According to r²SCAN, KVO2F2 (P2_1/m) has a formation energy of -2.84 eV per atom.

At the r²SCAN level, Ra3U2N6 (I4/mmm) shows a formation energy of -1.11 eV per atom.

According to r2SCAN+rVV10, Ba7Bi3N2 (Cmmm) has a formation energy of -1.00 eV per atom.

According to r2SCAN+rVV10, KTl2BiBr6 (R3) has a formation energy of -1.09 eV per atom.

At the r2SCAN+rVV10 level, RbAg2As3Se6 (P2_1/c) shows a formation energy of -0.34 eV per atom.

According to r²SCAN, Sr3In9Sn2 (Immm) has a formation energy of -0.39 eV per atom.

According to r²SCAN, Zr2Ta3W (R-3m) has a formation energy of 0.00 eV per atom.

At the r²SCAN level, Rb2BaTa2O7 (I4/mmm) shows a formation energy of -2.97 eV per atom.